Li2AgAl (F-43m), r2SCAN structure / HSE06 / G/A (ballistic) across (001): 0.852 ×10¹⁵ S/m² / G/A (ballistic) across (110): 0.830 ×10¹⁵ S/m² / G/A (ballistic) across (111): 0.859 ×10¹⁵ S/m²
Lu₆Ni₂Sn (Immm), relaxed using the r2SCAN functional, a the shortest axis and c the longest / LAK / G/A (ballistic) across (111): 0.157 ×10¹⁵ S/m²
Nb5Ni4P4 (I4/m), r2SCAN structure / PBEsol / G/A (ballistic) across (001): 0.358 ×10¹⁵ S/m² / G/A (ballistic) across (100): 0.313 ×10¹⁵ S/m² / G/A (ballistic) across (110): 0.318 ×10¹⁵ S/m² / G/A (ballistic) across (101): 0.352 ×10¹⁵ S/m² / G/A (ballistic) across (111): 0.346 ×10¹⁵ S/m²
La₃Al (Pm-3m), crystal structure from r2SCAN / r2SCAN+SOC (remark: the lattice has imaginary phonons at 295 K in one or more functionals) / G/A (ballistic) across (001): 0.609 ×10¹⁵ S/m² / G/A (ballistic) across (110): 0.633 ×10¹⁵ S/m² / G/A (ballistic) across (111): 0.645 ×10¹⁵ S/m²
Hf₂Ni (I4/mcm), crystal structure from r2SCAN / HSE06 / G/A (ballistic) across (001): 0.274 ×10¹⁵ S/m² / G/A (ballistic) across (100): 0.206 ×10¹⁵ S/m² / G/A (ballistic) across (110): 0.193 ×10¹⁵ S/m² / G/A (ballistic) across (101): 0.250 ×10¹⁵ S/m² / G/A (ballistic) across (111): 0.238 ×10¹⁵ S/m²
ZrCoP (Pnma), r²SCAN geometry, b < a < c setting / r2SCAN / G/A (ballistic) across (001): 0.0582 ×10¹⁵ S/m² / G/A (ballistic) across (100): 0.0463 ×10¹⁵ S/m² / G/A (ballistic) across (010): 0.0730 ×10¹⁵ S/m² / G/A (ballistic) across (110): 0.0681 ×10¹⁵ S/m² / G/A (ballistic) across (101): 0.0554 ×10¹⁵ S/m² / G/A (ballistic) across (011): 0.0706 ×10¹⁵ S/m²
SrPdGa₃ (Cmcm), r2SCAN cell and atomic positions, with b > a > c / HSE06 / G/A (ballistic) across (001): 0.367 ×10¹⁵ S/m² / G/A (ballistic) across (100): 0.337 ×10¹⁵ S/m² / G/A (ballistic) across (010): 0.278 ×10¹⁵ S/m² / G/A (ballistic) across (110): 0.332 ×10¹⁵ S/m² / G/A (ballistic) across (101): 0.351 ×10¹⁵ S/m² / G/A (ballistic) across (011): 0.355 ×10¹⁵ S/m²
CrB-type calcium monosilicide, r2SCAN cell and atomic positions, with b > a > c / LAK / G/A (ballistic) across (111): 0.238 ×10¹⁵ S/m²